{"compound": "A15 Mo3Pt", "system": "substitutional As on the Pt site (As_Pt), 25% As substitution", "method": "HSE12s", "density of states within about 0.4 eV of the Fermi level [states/eV per atom]": 0.645}
{"compound": "NbNiCuAl", "space_group": "F-43m", "method": "LDA", "density of states within about 0.4 eV of the Fermi level [states/eV per atom]": 0.586}